First-principles data

| crystal | space group | case | method | gaps to the conduction edge at other points (near k = (0.02, 0, 0)) [eV] |
|---|---|---|---|---|
| Cu3AsS3.583Se0.417 | #121 | random alloy | HSE | 0.77 |